First-principles data

Q: What does HSE06 give for O13Ti5W (P-1, triclinic)?
A: The high-frequency dielectric constant ε∞ is 5.70, the min ω_opt(Γ) is 60 cm⁻¹ and the max. Gamma-point phonon frequency (incl. LO/TO splitting) is 1018 cm⁻¹.